Calculated properties

pyrite-type NiS2 (space group Pa-3), S migration by the vacancy mechanism, path: the easiest
functional: r2SCAN on a learned potential's paths
E_mig: 1.91 eV

boron nitride, interstitial Fe diffusion, hexagonal, neutral, unpaired electrons: 2
functional: CCSD(T) embedded in RPA+
remark: this method missed its lab check
migration energy within the (0 0 1) plane: 0.84 eV

BeO, H migration by the interstitial mechanism, wurtzite, charge +1
functional: RPA+ on HSE06's orbitals
remark: this method missed its lab check
migration energy within the (0 0 1) plane: 0.77 eV

hexagonal silicon carbide (space group P6_3mc, hexagonal), interstitial Al diffusion, 4H, +3 charge state
functional: r2SCAN meta-GGA
migration barrier within the (0 0 1) plane: 2.42 eV
activation barrier for 3D migration (upper bound): 3.16 eV

rock-salt barium selenide (space group Fm-3m, cubic), migration of the Se vacancy, ion charge: -2, path: the easiest
functional: r2SCAN+rVV10 on a learned potential's paths
E_mig: 1.55 eV

tetragonal titanium dioxide (space group I4_1/amd, tetragonal), Ti-vacancy-assisted migration of Ti-site Ge, anatase, -4 charge state
functional: r2SCAN meta-GGA
remark: The r2SCAN search in 96 sites also met a path whose top is at only about 2.0 eV
migration barrier within the (1 0 -1) plane: 2.42 eV
max. ETS over solute jumps: 2.42 eV
activation barrier for 3D migration (upper bound): 2.56 eV

gallium nitride, interstitial Cr diffusion, +3 charge state, unpaired electrons: 3
functional: r2SCAN meta-GGA
migration barrier within the (0 0 1) plane: 2.17 eV
activation barrier for 3D migration (upper bound): 2.41 eV

Hg2Cd3SeS4 (space group I-4m2), Cd migration by the interstitial mechanism, charge: 2, path: the easiest
functional: HSE06 on a learned potential's paths
E_mig: 0.16 eV

trigonal germanium dioxide (space group P3_121, trigonal), interstitial Fe diffusion, α-quartz, +2 charge state, unpaired electrons: 4
functional: r2SCAN meta-GGA
barrier to migration in the [0 0 1] direction: 0.11 eV
activation barrier for 3D migration (upper bound): 1.37 eV

cubic calcium fluoride (space group Fm-3m, cubic), interstitial Zn diffusion, fluorite-type, neutral
functional: HSE06 hybrid DFT
Em (3D): 1.13 eV

Y3Al5O12 (space group Ia-3d), C migration by the vacancy mechanism, garnet, on O's site, paired with a vacancy of O, charge 0
functional: HSE06 hybrid DFT
Em (3D): 2.87 eV

zirconia, Zr-vacancy-assisted migration of Zr-site Y, monoclinic, -5 charge state
functional: HSE06 hybrid DFT
remark: The guest and the vacancy have formal charges of one sign, so they may repel, and be kept together only by the definition; this method missed its lab check
ΔEm ([0 0 1] direction): 2.49 eV

lanthanum aluminate, interstitial Cl diffusion, rhombohedral, -1 charge state
functional: HSE06 hybrid DFT
remark: The lowest form's or the saddle's largest moves, in the smaller cell and then in HSE06, add up to over 0.8 Å, so HSE06's value is less sure; this method missed its lab check
Em (3D): 0.97 eV

silicon, interstitial Mg diffusion, +2 charge state
functional: r2SCAN meta-GGA
Em (3D): 1.08 eV

rhombohedral magnesium hafnate (space group R3c, rhombohedral), migration of the O vacancy, ion charge: -2, path: the easiest
functional: HSE06 on a learned potential's paths
E_mig: 0.90 eV

GaAs (space group F-43m), Zn migration by the vacancy mechanism, zinc-blende, on Ga's site, paired with a vacancy of Ga, charge -4
functional: HSE06 hybrid DFT
remark: The guest and the vacancy have formal charges of one sign, so they may repel, and be kept together only by the definition
Em (3D): 2.05 eV
max. ETS over solute jumps: 1.58 eV

ZnTe (space group F-43m), Ga migration by the interstitial mechanism, zinc-blende, charge +1
functional: HSE06 hybrid DFT
Em (3D): 1.24 eV

tungsten, interstitial O diffusion
functional: r2SCAN meta-GGA
Em (3D): 0.14 eV

gallium oxide, interstitial F diffusion, β-phase, -1 charge state
functional: r2SCAN meta-GGA
remark: this method missed its lab check
ΔEm ([0 1 0] direction): 0.54 eV

GaP, Ca migration by the interstitial mechanism, zinc-blende, charge +2
functional: HSE06 hybrid DFT
Em (3D): 1.60 eV

indium oxide, interstitial H diffusion, bixbyite, +1 charge state
functional: RPA+ on HSE06's orbitals
remark: this method missed its lab check
Em (3D): 0.88 eV

InGaAs2, B migration by the interstitial mechanism, ordered zinc-blende, charge +1
functional: r2SCAN meta-GGA
migration energy within the (0 0 1) plane: 1.01 eV

tin dioxide, interstitial N diffusion, rutile, +3 charge state
functional: HSE06 hybrid DFT
remark: this method missed its lab check
ΔEm ([0 0 1] direction): 0.64 eV

aluminum nitride, Al-vacancy-assisted migration of Al-site B, -3 charge state
functional: HSE06 hybrid DFT
migration barrier within the (0 0 1) plane: 1.93 eV
max. ETS over solute jumps: 1.56 eV

tetragonal strontium titanate (space group I4/mcm, tetragonal), interstitial Ag diffusion, tetragonal, +2 charge state, unpaired electrons: 1
functional: r2SCAN meta-GGA
Em (3D): 2.00 eV

TlHg5Cl11 (space group C2/m), Cl migration by the vacancy mechanism, charge: -1, path: the easiest
functional: r2SCAN+rVV10 on a learned potential's paths
E_mig: 0.77 eV

hafnium oxide, interstitial Ni diffusion, polar orthorhombic, +2 charge state, unpaired electrons: 2
functional: RPA+ on r2SCAN's orbitals
remark: this method missed its lab check
ΔEm ([0 0 1] direction): 2.27 eV

tetragonal hafnium silicate (space group I4_1/amd, tetragonal), O-vacancy-assisted migration of O-site F, zircon-type, +1 charge state
functional: r2SCAN meta-GGA
Em (3D): 4.23 eV
max. ETS over solute jumps: 3.94 eV

ZnS, B migration by the interstitial mechanism, zinc-blende, charge +3
functional: RPA+ on r2SCAN's orbitals
remark: this method missed its lab check
Em (3D): 1.10 eV

CdTe, Ar migration by the interstitial mechanism, zinc-blende, charge 0
functional: RPA+ on r2SCAN's orbitals
remark: this method missed its lab check
Em (3D): 0.87 eV

alumina, O-vacancy-assisted migration of O-site F, corundum, +3 charge state
functional: HSE06 hybrid DFT
remark: The guest and the vacancy have formal charges of one sign, so they may repel, and be kept together only by the definition; this method missed its lab check
Em (3D): 1.50 eV

ZnSe, Li migration by the vacancy mechanism, zinc-blende, on Zn's site, paired with a vacancy of Zn, charge -3
functional: RPA+ on r2SCAN's orbitals
remark: The guest and the vacancy have formal charges of one sign, so they may repel, and be kept together only by the definition; this method missed its lab check
Em (3D): 1.17 eV